Q: What does LAK ΔSCF on r2SCAN geometries give for an O atom (neighbours In at 2.13 Å (which has 5 O), In at 2.15 Å (6 O), In at 2.16 Å (6 O)) in a-InGaZnO4 at a low density of 5.24 g/cm³ (defect-free, melt-quenched sample 2) (remark: not checked against measurements; a learned potential made the glass)?
A: The O 1s XPS binding energy shift vs. the mean over O atoms in the defect-free film is -0.63 eV.